{"formula": "NbIrCuAl", "sg": "F-43m, no. 216", "xc": "HISS", "remark": "without LO-TO splitting", "highest Γ-point phonon frequency [cm-1]": 295}
{"formula": "TiV2Ga3", "sg": "Cmmm", "case": "-2.4% uniaxial strain along [010]", "xc": "r²SCAN", "remark": "without LO-TO splitting", "highest Γ-point phonon frequency [cm-1]": 314}
{"formula": "Ti2SiGeO8", "sg": "I-4m2, no. 119", "xc": "HISS", "remark": "without LO-TO splitting", "highest Γ-point phonon frequency [cm-1]": 1022}
{"formula": "Ca6ZrSe2S6", "sg": "Fm-3m, no. 225", "xc": "r²SCAN", "remark": "without LO-TO splitting", "highest Γ-point phonon frequency [cm-1]": 300}
{"formula": "Sn2SSe3", "sg": "C2/m, no. 12", "xc": "PET-MAD-S 1.6+D3(BJ) (machine-learned potential)", "remark": "without LO-TO splitting", "highest Γ-point phonon frequency [cm-1]": 303}
{"formula": "ScAlGa", "sg": "Cmcm", "xc": "GGA-PBEsol", "remark": "without LO-TO splitting", "highest Γ-point phonon frequency [cm-1]": 337}
{"formula": "MoNiAl2", "sg": "Fm-3m, no. 225", "case": "under biaxial strain of +3% in the (001) plane", "xc": "HSE03", "remark": "without LO-TO splitting", "highest Γ-point phonon frequency [cm-1]": 314}
{"formula": "Ta2Nb4CN2", "sg": "C2, no. 5", "xc": "SevenNet-0 (machine-learned potential)", "remark": "without LO-TO splitting", "highest Γ-point phonon frequency [cm-1]": 556}
{"formula": "SnB2TiS6", "sg": "R-3, no. 148", "case": "under biaxial strain of +0.5% in the (0001) plane", "xc": "r²SCAN", "remark": "without LO-TO splitting", "highest Γ-point phonon frequency [cm-1]": 807}
{"formula": "MgCd3S2Se2", "sg": "R3m, no. 160", "case": "+2% biaxial strain parallel to (0001), zero out-of-plane strain", "xc": "PET-OMat-S (machine-learned potential)", "remark": "without LO-TO splitting", "highest Γ-point phonon frequency [cm-1]": 263}
{"formula": "RbTlSn2Cl6", "sg": "R3, no. 146", "case": "using the RbTlPb2Cl6 cell parameters", "xc": "HSE06", "remark": "without LO-TO splitting", "highest Γ-point phonon frequency [cm-1]": 262}
{"formula": "Si5C3", "sg": "R3m", "case": "-1% uniaxial strain along [0001]", "xc": "r²SCAN", "remark": "without LO-TO splitting", "highest Γ-point phonon frequency [cm-1]": 826}
{"formula": "Sn4HgSeTe4", "sg": "R3m, no. 160", "xc": "SevenNet-0 (machine-learned potential)", "remark": "without LO-TO splitting", "highest Γ-point phonon frequency [cm-1]": 146}
{"formula": "BaScPt2Zn", "sg": "I-4m2, no. 119", "xc": "HSE06", "remark": "without LO-TO splitting", "highest Γ-point phonon frequency [cm-1]": 244}
{"formula": "CuTlI4", "sg": "I-4, no. 82", "xc": "PET-OMat-S+D3(BJ) (machine-learned potential)", "remark": "without LO-TO splitting", "highest Γ-point phonon frequency [cm-1]": 147}
{"formula": "Cs3RbS2", "sg": "P-4m2", "case": "at 0.5 GPa", "xc": "r²SCAN", "remark": "without LO-TO splitting", "highest Γ-point phonon frequency [cm-1]": 182}
{"formula": "ScRhNiGa", "sg": "F-43m, no. 216", "xc": "HSE06", "remark": "without LO-TO splitting", "highest Γ-point phonon frequency [cm-1]": 266}
{"formula": "ZnPbP2", "sg": "I-42d, no. 122", "case": "under biaxial strain of +2% in the (001) plane", "xc": "PET-OMat-S+D3(BJ) (machine-learned potential)", "remark": "without LO-TO splitting", "highest Γ-point phonon frequency [cm-1]": 333}
{"formula": "InBi2O4Br", "sg": "P4/mmm", "xc": "HSE06", "remark": "without LO-TO splitting", "highest Γ-point phonon frequency [cm-1]": 566}
{"formula": "BaY2O4", "sg": "Fd-3m", "xc": "r²SCAN", "remark": "without LO-TO splitting", "highest Γ-point phonon frequency [cm-1]": 565}
{"formula": "AgTlSe2", "sg": "R-3m", "xc": "HSE06", "remark": "without LO-TO splitting", "highest Γ-point phonon frequency [cm-1]": 125}
{"formula": "NaLa2FeO6", "sg": "R-3, no. 148", "xc": "GGA-PBEsol", "remark": "without LO-TO splitting", "highest Γ-point phonon frequency [cm-1]": 680}
{"formula": "InAl2P2As", "sg": "I-4m2, no. 119", "xc": "HSE06", "remark": "without LO-TO splitting", "highest Γ-point phonon frequency [cm-1]": 433}
{"formula": "SrSnSSe", "sg": "Pmm2, no. 25", "xc": "PET-MAD-S 1.6 (machine-learned potential)", "remark": "without LO-TO splitting", "highest Γ-point phonon frequency [cm-1]": 208}
{"formula": "NiPt5Fe2", "sg": "I4/mmm, no. 139", "xc": "GGA-PBEsol", "remark": "without LO-TO splitting", "highest Γ-point phonon frequency [cm-1]": 233}
{"formula": "Ta2TiV2N5", "sg": "P3m1", "xc": "PET-OMAD-S (machine-learned potential)", "remark": "without LO-TO splitting", "highest Γ-point phonon frequency [cm-1]": 642}
{"formula": "WCo3Al2", "sg": "P4/mmm", "case": "-0.75% biaxial strain in the (001) plane", "xc": "PET-OMat-S (machine-learned potential)", "remark": "without LO-TO splitting", "highest Γ-point phonon frequency [cm-1]": 378}
{"formula": "Ga4C3", "sg": "R-3m, no. 166", "xc": "HSE06", "remark": "without LO-TO splitting", "highest Γ-point phonon frequency [cm-1]": 702}
{"formula": "Hg4ZnSSe4", "sg": "R3m", "case": "on the lattice of Cd4ZnSSe4", "xc": "GGA-PBEsol", "remark": "without LO-TO splitting", "highest Γ-point phonon frequency [cm-1]": 267}
{"formula": "Ga2GeSe", "sg": "I-42d, no. 122", "case": "6 GPa", "xc": "r²SCAN", "remark": "without LO-TO splitting", "highest Γ-point phonon frequency [cm-1]": 323}
{"formula": "NaNiCl3", "sg": "R-3", "xc": "r²SCAN", "remark": "without LO-TO splitting", "highest Γ-point phonon frequency [cm-1]": 270}
{"formula": "SrAg2PbS4", "sg": "I-42m, no. 121", "case": "uniaxial strain ∥ [100]: +1.5%, transverse dimensions constant", "xc": "PET-MAD-S 1.6 (machine-learned potential)", "remark": "without LO-TO splitting", "highest Γ-point phonon frequency [cm-1]": 300}